Simulation summary

Within r²SCAN, VRhGa2 intermetallic [P2_1] is found to have a largest atomic magnetic moment of 1.94 μB, a saturation magnetization of 0.00 T, an abs(P(EF)) of 0.00 % and an energy change from FM to the most stable non-FM ordering of -190 meV per magnetic atom.
Within r²SCAN+rVV10, the copper hafnium tin oxide CuHfSnO5 [P2_1] is found to have a largest atomic magnetic moment of 0.60 μB, a saturation magnetization of 0.00 T and an energy change from FM to the most stable non-FM ordering of -33 meV per magnetic atom.